Computed values

We ran HSE06 ΔSCF on r2SCAN geometries on an O atom (neighbours Zn at 1.91 Å (which has 4 O), Zn at 1.96 Å (3 O), Zn at 2.00 Å (4 O), Zn at 2.14 Å (4 O); 2.91 Å from the defect) at an O vacancy (charge +2; the missing O was bonded to 3 Zn; nearest metals Zn at 1.8 Å, Zn at 1.9 Å, Ga at 3.0 Å, Ga at 3.1 Å and Ga at 3.2 Å) in amorphous Ga-Zn oxide (Ga:Zn = 1:2) (remark: not checked against measurements; a learned potential made the glass; includes a lasting rearrangement of the glass; without the cell's charged background, about 0.2 eV higher per unit of positive charge) and found that its core-electron binding energy shift ΔCEBE of O 1s from the O mean in the defect-free film is 0.08 eV.
We ran LAK ΔSCF on r2SCAN geometries on an O atom (neighbours Ga at 1.92 Å (which has 4 O), In at 2.23 Å (6 O), In at 2.27 Å (5 O), In at 2.40 Å (6 O); 2.77 Å from the defect) at an O vacancy holding one H (charge +1; as H on metal; the missing O was bonded to 1 In and 2 Ga; nearest metals Ga at 1.9 Å, Ga at 2.5 Å, In at 2.6 Å, In at 2.9 Å and Ga at 3.6 Å) in a-In-Ga-O (cation ratio In:Ga = 2:1) (remark: not checked against measurements; a learned potential made the glass; without the cell's charged background, about 0.2 eV higher per unit of positive charge) and found that its core-electron binding energy shift ΔCEBE of O 1s from the O mean in the defect-free film is 0.69 eV.
We ran LAK ΔSCF on r2SCAN geometries on an O atom (bonded to 2 Zr at 2.02 to 2.15 Å and 1 Hf at 2.29 Å; 2.1 Å from the defect's centre; 4.0 Å into the orthorhombic Hf0.5Zr0.5O2 from the electrode's outer plane that the polarization points towards) at an O vacancy (2.0 Å into the orthorhombic Hf0.5Zr0.5O2 from the electrode's outer plane that the polarization points towards) in a stack of orthorhombic Hf₀.₅Zr₀.₅O₂ sandwiched between W(001) electrodes (remark: atoms' shifts narrowly missed their lab check; one small model of the interface) and found that its O 1s chemical shift relative to the same atom in the absence of the defect is -0.10 eV.
When an O atom (neighbours Ga at 1.84 Å (which has 4 O), Ga at 1.94 Å (6 O), Ga at 2.02 Å (6 O), Ga at 2.22 Å (5 O)) in amorphous form of Ga₂O₃ (undefected host, quenched structure no. 8) is calculated with r2SCAN ΔSCF (remark: not checked against measurements; a learned potential made the glass), the core-electron binding energy shift ΔCEBE of O 1s from the O mean in the defect-free film is -0.13 eV.
When an O atom (bonded to 3 Si at 1.80 to 1.86 Å; 4.7 Å from the defect's centre; 4.7 Å into the amorphous SiO2 from the other interface) at an O vacancy (charge +2; 4.6 Å into the amorphous SiO2 from the interface) in a stack of orthorhombic Hf₀.₅Zr₀.₅O₂(100) film on an amorphous SiO₂ substrate is calculated with HSE06 ΔSCF (remark: atoms' shifts narrowly missed their lab check; one small model of the interface; the alloy is an ordered stand-in; atoms move off their sites; includes this model's interface dipole; not converged with the cell's size), the O 1s binding-energy shift relative to the defect-free orthorhombic Hf₀.₅Zr₀.₅O₂ mean line is 4.43 eV.
We ran PBEsol ΔSCF on HSE06 geometries on an O atom (bonded to 1 H at 0.97 Å, 1 Zn at 2.04 Å and 2 In at 2.12 to 2.32 Å; bonded to the added H; 5.4 Å into the amorphous InGaZnO4 from the interface) at interstitial H (charge +1; 5.8 Å into the amorphous InGaZnO4 from the interface) in a stack of HfO₂ on InGaZnO₄ (both amorphous) (remark: atoms' shifts narrowly missed their lab check; one small model of the interface) and found that its O 1s chemical shift relative to the same atom in the absence of the defect is 2.39 eV, its O 1s initial-state shift referenced to the same atom without the defect is 1.65 eV and its O 1s chemical shift due to final-state effects, relative to the same atom in the defect-free system is 0.74 eV.
When an O atom (bonded to 2 Si at 1.59 to 1.72 Å with an angle of 149°; 2.3 Å from the defect's centre; 1.4 Å into the amorphous SiO2 from the Si/SiO2 interface at the channel's lower face) at interstitial H (charge -1; 2.5 Å into the amorphous SiO2 from the SiO2/Hf0.5Zr0.5O2 interface nearest the channel's lower face) in a stack of Si(001)/SiO₂/Hf₀.₅Zr₀.₅O₂ stack is calculated with r2SCAN ΔSCF on HSE06 geometries (remark: atoms' shifts narrowly missed their lab check; one small model of the interface; atoms move off their sites), the O 1s chemical shift relative to the same atom in the absence of the defect is -1.83 eV.
We ran HSE06 ΔSCF on r2SCAN geometries on Y on Sn's site next to Y on Sn's site in α-SnO (space group P4/nmm) (charge +2, atom: O with 2 Y at 2.12 to 2.19 Å, 1 Sn at 2.20 Å and 1 O at 2.70 Å, part of the defect) (remark: such values missed their lab check) and found that its O 1s core-electron binding energy shift (ΔCEBE) relative to the pristine lattice is -0.13 eV.
When an O atom (in a molecule with no bond to the surface; bonded to 2 H; accepting an H bond from O, donating 2 H bonds to O) of intact adsorbed H2O on trimethylsilylated α-cristobalite SiO₂(101) (2.4 OSiMe3/nm², 2.4 OH/nm²) (adsorbate coverage of 0.61 per nm²) is calculated with HSE06 ΔSCF on r2SCAN+rVV10 geometries (remark: not checked against measurements; one of several forms of this termination), the ΔBE(O 1s) vs. gas-phase H₂O (reference O bonded to 2 H) is -2.21 eV.
We ran r2SCAN ΔSCF on HSE06 geometries on an O atom (bonded to 2 Ge at 1.74 to 1.76 Å with an angle of 151°; 3.0 Å from the defect's centre; 1.3 Å into the amorphous GeO2 from the interface) at an O vacancy (charge 0; 0.1 Å into the amorphous GeO2 from the interface) in a stack of GeO₂ film on the Ge(001) substrate (remark: atoms' shifts narrowly missed their lab check; one small model of the interface) and found that its O 1s chemical shift relative to the same atom in the absence of the defect is -0.47 eV.
We ran PBEsol ΔSCF on r2SCAN+rVV10 geometries on a surface O atom (bonded to H and 3 La; donating an H bond to O; 0.4 Å above the adsorbate-free surface's top heavy atom) beside reacted HCOOH (split into CHO2 (on La) and H (on O)) on clean hexagonal La₂O₃(0001) (adsorbate coverage of 0.83 per nm²) (remark: its lab check passed, but had no case like this; the substrate's O line converged slowly; other products may be lower; a little less sure, as it converged slowly) and found that its ΔEB(O 1s) relative to the substrate line is 2.40 eV.
We ran HSE06 ΔSCF on r2SCAN geometries on an O atom (of a hydroxyl; neighbours In at 2.12 Å (which has 6 O), In at 2.28 Å (5 O); H at 0.984 Å; 0.98 Å from the defect) at interstitial H (charge -1; as a hydroxyl; nearest metals Ga at 2.4 Å, In at 2.5 Å, In at 2.6 Å, Ga at 2.9 Å and In at 3.1 Å) in amorphous indium gallium zinc oxide with an atomic ratio of In:Ga:Zn = 3:1:1 (remark: a learned potential made the glass; it may ionize in a larger cell; metals trap two of the electrons, and in HSE06 such forms are almost never as stable as charge +1; includes a lasting rearrangement of the glass; without the cell's charged background, about 0.2 eV higher per unit of positive charge) and found that its core-electron binding energy shift ΔCEBE of O 1s from the O mean in the defect-free film is 0.16 eV.
When an O atom (of a hydroxyl; neighbours Ga at 1.87 Å (which has 4 O), Ga at 2.00 Å (5 O); H at 0.982 Å; 0.98 Å from the defect) at interstitial H (charge -1; as a hydroxyl; nearest metals Ga at 2.3 Å, Ga at 2.4 Å, Ga at 2.6 Å, Ga at 3.0 Å and In at 3.3 Å) in a-In-Ga-O (cation ratio In:Ga = 1:2) is calculated with r2SCAN ΔSCF (remark: a learned potential made the glass; metals trap two of the electrons, and in HSE06 such forms are almost never as stable as charge +1; without the cell's charged background, about 0.2 eV higher per unit of positive charge), the core-electron binding energy shift ΔCEBE of O 1s from the O mean in the defect-free film is 1.31 eV.
When an O atom (in CO; bonded to C, and to 2 W of the surface) of reacted COS (split into CO (on W) and S (on W)) on clean W(110) surface (adsorbate coverage of 0.88 per nm²) is calculated with PBEsol ΔSCF on r2SCAN+rVV10 geometries (remark: not checked against measurements; other products may be lower), the O 1s binding energy shift relative to O bonded to C in gas-phase COS (work function of the adsorbate-free surface added) is -3.61 eV.
When an O atom (bonded to 1 Si at 1.60 Å and 1 Sb at 2.01 Å with an angle of 112°; bonded to the added Sb; 2.9 Å into the amorphous SiO2 from the interface at the Si face (0001) of 4H-SiC) at a Si dangling bond (backed by three O) with Sb in place of the Si (charge 0; 4.8 Å into the amorphous SiO2 from the interface at the Si face (0001) of 4H-SiC) in a stack of 4H-SiC slab with SiO₂-covered polar surfaces is calculated with r2SCAN ΔSCF on HSE06 geometries (remark: atoms' shifts narrowly missed their lab check; one small model of the interface), the O 1s CLS vs. mean BE inside defect-free a-SiO₂ is -1.20 eV.
When an O atom (bonded to 1 H at 0.96 Å, 1 Al at 1.91 Å and 1 In at 2.11 Å; bonded to the added H; 0.6 Å into the amorphous In3GaZn2O8 from the interface) at an In vacancy with added 2 H (charge -1; 2.0 Å into the amorphous In3GaZn2O8 from the interface) in a stack of Al₂O₃ on In₃GaZn₂O₈ (both amorphous) is calculated with PBEsol ΔSCF on HSE06 geometries (remark: atoms' shifts narrowly missed their lab check; one small model of the interface), the O 1s CLS vs. mean BE inside defect-free a-In₃GaZn₂O₈ is 0.99 eV, the O 1s core-level shift in the initial-state approximation, relative to the average for atoms inside the amorphous In₃GaZn₂O₈ in the absence of the defect is -0.30 eV and the final-state contribution to the O 1s core-level shift relative to the mean line inside defect-free amorphous In₃GaZn₂O₈ is 1.29 eV.
When an O atom (in CHO2; bonded to C; accepting an H bond from O) of the adsorbed product of the step OH* + HCOOH → O2CH* + H2O on hydroxylated rutile SnO₂(110) slab, 4.7 terminal OH and 4.7 μ-OH per nm² (adsorbate coverage of 0.78 per nm²) is calculated with PBEsol ΔSCF on r2SCAN+rVV10 geometries (remark: not checked against measurements; the product may have lower forms), the O 1s binding energy minus that of O bonded to C in gaseous HCOOH is -1.71 eV.
We ran LAK ΔSCF on r2SCAN geometries on an O atom (of a hydroxyl; neighbours In at 2.18 Å (which has 6 O), In at 2.20 Å (5 O), In at 2.33 Å (6 O); H at 0.971 Å; 0.97 Å from the defect) at interstitial H (charge +1; as a hydroxyl; nearest metals In at 2.7 Å, In at 2.7 Å, In at 2.8 Å, Ga at 3.1 Å and In at 3.5 Å) in a-In-Ga-O (cation ratio In:Ga = 3:1) (remark: a learned potential made the glass; without the cell's charged background, about 0.2 eV higher per unit of positive charge) and found that its core-electron binding energy shift ΔCEBE of O 1s from the O mean in the defect-free film is 2.18 eV.
When an O atom (bonded to 3 Al at 1.92 to 2.09 Å and 1 In at 2.04 Å; bonded to the added In; 1.9 Å into the amorphous Al2O3 from the interface) at In on Al's site (charge 0; 2.1 Å into the amorphous Al2O3 from the interface) in a stack of Al₂O₃ on InGaZn₄O₇ (both amorphous) is calculated with r2SCAN ΔSCF on HSE06 geometries (remark: atoms' shifts narrowly missed their lab check; one small model of the interface), the O 1s chemical shift relative to the same atom in the absence of the defect is -0.13 eV.
We ran r2SCAN ΔSCF on the complex formed by Zr at the Hf position and a missing O atom in monoclinic hafnium oxide (charge -2, on the O site with 4 Hf at 2.14 to 2.25 Å, atom: O with 2 Hf at 1.99 to 2.08 Å and 1 Zr at 2.14 Å, 2.1 Å from the defect) (remark: such values missed their lab check; the ground state's spin is unsure) and found that its O 1s core-level shift relative to the same site in the perfect crystal is -0.81 eV, its O 1s core-level binding energy shift relative to the average over O sites in the perfect crystal is -1.05 eV, its initial-state O 1s binding-energy shift with respect to the corresponding site in the pristine crystal is -0.65 eV and its final-state contribution to the O 1s core-level shift relative to the same site in the perfect crystal is -0.16 eV.
When an O atom (bonded to 1 Ga at 1.85 Å, 2 Zn at 1.91 to 2.08 Å and 1 In at 2.40 Å; 2.4 Å from the defect's centre; 3.5 Å into the amorphous InGaZn4O7 from the interface) at an O vacancy (charge +2; 2.7 Å into the amorphous InGaZn4O7 from the interface) in a stack of HfO₂ on InGaZn₄O₇ (both amorphous) is calculated with HSE06 ΔSCF (remark: atoms' shifts narrowly missed their lab check; one small model of the interface; includes a wider rearrangement of the stack), the O 1s chemical shift relative to the same atom in the absence of the defect is 0.31 eV.
When an O atom (bonded to 3 Al at 1.71 to 1.95 Å; 2.1 Å from the defect's centre; 0.9 Å into the amorphous Al2O3 from the interface) at an O vacancy (charge +2; 1.9 Å into the amorphous Al2O3 from the interface) in a stack of a-Al₂O₃/β-Ga₂O₃(2̄01) is calculated with HSE06 ΔSCF (remark: atoms' shifts narrowly missed their lab check; one small model of the interface; the glass has partly ordered), the O 1s chemical shift relative to the same atom in the absence of the defect is 1.20 eV.
When an O atom (bonded to 1 Si at 1.60 Å and 1 Al at 1.74 Å with an angle of 134°; 2.5 Å from the defect's centre; 1.2 Å into the amorphous SiO2 from the interface) at an O vacancy with added H (charge +1; 1.1 Å into the amorphous Al2O3 from the interface) in a stack of Al₂O₃ on SiO₂ (both amorphous) is calculated with r2SCAN ΔSCF on HSE06 geometries (remark: atoms' shifts narrowly missed their lab check; one small model of the interface), the O 1s chemical shift relative to the same atom in the absence of the defect is 0.72 eV.
We ran HSE06 ΔSCF on r2SCAN geometries on an O atom (neighbours Ga at 1.90 Å (which has 4 O), Ga at 1.94 Å (4 O), Zn at 2.00 Å (4 O), Zn at 2.22 Å (4 O); 2.38 Å from the defect) at an O vacancy with one H 2.4 Å away (charge -1; as H on metal; the missing O was bonded to 3 Ga; the metals nearest to the vacant site are Ga at 1.5 Å, Ga at 1.7 Å, Ga at 2.1 Å, Ga at 3.1 Å and Zn at 3.4 Å) in amorphous Ga-Zn oxide (Ga:Zn = 5:1) (remark: not checked against measurements; a learned potential made the glass; metals trap two of the electrons; without the cell's charged background, about 0.2 eV higher per unit of positive charge) and found that its core-electron binding energy shift ΔCEBE of O 1s from the O mean in the defect-free film is -0.69 eV.